Calculated properties

With DFT (r2SCAN), we obtain for an In atom (with a share of the trapped electrons; neighbours O at 2.15, 2.24, 2.24, 2.30 and 2.44 Å; nearest metal Ga at 2.68 Å; 2.86 Å from the defect) at interstitial H (charge -1; as a hydroxyl; nearest metals Ga at 2.4 Å, Ga at 2.5 Å, Ga at 2.5 Å, Ga at 2.8 Å and In at 2.9 Å) in amorphous In-Ga oxide (In:Ga = 1:1) (remark: not checked against measurements; a learned potential made the glass; it may ionize in a larger cell; metals trap two of the electrons, and in HSE06 such forms are almost never as stable as charge +1; includes a lasting rearrangement of the glass; without the cell's charged background, about 0.2 eV higher per unit of positive charge; with the core hole its sign may differ) an In 1s BE shift (initial state only) vs. mean In BE of the defect-free film of -0.07 eV and an initial-state indium 1s core-electron binding energy minus that of the same atom without the defect of 0.02 eV. Calculations on MoCl5 adsorbed on bare amorphous Al2O3 (1.11 nm² cell) with optB88-vdW//r²SCAN+rVV10 (remark: not checked against measurements; one patch of a glass that a learned potential made; the adsorbed molecule has a nearly broken bond) yield an adsorption energy for molecular (undissociated) adsorption, negative if favourable of -2.72 eV. Calculations on an ordered monolayer of the thiol C11H22S (R-SH → RS* + H*, R = undec-10-enyl, H* on a surface anion) on pristine anatase TiO2(101) with BEEF-vdW on rev-vdW-DF2 geometries (remark: not checked against measurements; a small difference, which magnifies errors; at one density or more, protons moved, so the layer isn't quite the equation's product) yield a ΔE per added molecule (2.58 → 3.45 molecules/nm², ΔE < 0 favorable) of -0.9 eV and a ΔE per added molecule (3.45 → 5.17 molecules/nm², ΔE < 0 favorable) of -0.3 eV. With DFT-PBEsol, we obtain for ilmenite-type GdAlO3 (stress-free) (remark: not checked against measurements; the ilmenite-type cell's phonons weren't tested) an energy difference ΔE relative to the perovskite structure of 1052.0 meV per formula unit. With r²SCAN+rVV10, we obtain for a single Cu adatom at a B step (with a triangular microfacet), with Al in every second site of its edge, of Cu(111) (remark: the added element's arrangement is assumed) an energy at the lower step edge relative to the terrace of -0.689 eV. Calculations on the reaction O(surface) + 2 HF(g) → 2 F(surface) + H2O(g) on rearranged form of bare monoclinic HfO2(001), after replacing 5.7 O per nm² by 2 F each (1.05 nm² cell) with r²SCAN+rVV10 (remark: not checked against measurements) yield a mean energy change of the reaction on going from zero to this coverage of -2.50 eV and a mean ΔE_rxn from 2.8 nm⁻² up to this coverage of -2.10 eV. With r²SCAN-D4//ωB97X-D3(BJ), we obtain for dissociative electron attachment to gas-phase HN3 giving N2H⁻ (a weakly bound complex of fragments) + N (parent molecule: hydrazoic acid) (remark: not checked against measurements) a 0 K thermochemical threshold energy of 3.77 eV. With r²SCAN+rVV10//rev-vdW-DF2, we obtain for the reaction CO* → C* + O* on Rh(111) precovered with 4.0 C per nm² (1.01 nm² cell) (remark: the same calculation in rev-vdW-DF2 missed its lab check on clean surfaces' barriers; the layer rearranges into a higher form than its reference, and a lower one may exist; the slab's lower magnetic state isn't used) an energy barrier for the surface reaction from the adsorbed initial state of 3.42 eV, a reverse Ea relative to isolated adsorbed products of 1.80 eV, an apparent activation barrier, referenced to the gas-phase reactant of 1.36 eV and a change in transition-state energy from the clean surface, with both energies relative to the gas of 0.84 eV. Calculations on the reaction O(g) → O(surface) on initially bare W(110), after adsorbing 10.6 O per nm² (0.85 nm² cell) with r²SCAN+rVV10 (remark: this method missed its lab check) yield a mean energy change of the reaction on going from zero to this coverage of -7.23 eV. With hybrid DFT (HSE06), we obtain for interstitial iridium (Ir_i) in Si (silicon) (total magnetic moment 0 μB for q = +1 and 1 μB for q = 0) (remark: the spin is unsure; such values missed their lab check) an emission FWHM at 0 K for electron capture in charge state +1 of 0.09 eV and a PL FWHM (0 K, hole capture, initial charge 0) of 0.09 eV. Calculations on Hf-doped rocksalt Al0.75Sc0.25N with Hf on 12.5% of cation sites and charge-compensating cation vacancies on 4.17% (stress-free, Al28Sc12Hf6N48 SQS supercell, one configuration) with DFT (r2SCAN) (remark: not checked against measurements) yield a cell parameter a of 4.261 angstrom. Calculations on N on O's site next to a vacancy of O in InGaZnO4 [P2/m] (Ga and Zn ordered in rows, charge -1, C1 symmetry, local vibrational mode: the only one, mainly a stretch of Ga-N) with DFT (r2SCAN) (remark: its lab check passed, but had no case like this) yield a vibrational frequency in the harmonic approximation of 759 cm⁻¹ and a harmonic vibrational frequency with the defect's ¹⁴N replaced by ¹⁵N of 738 cm⁻¹.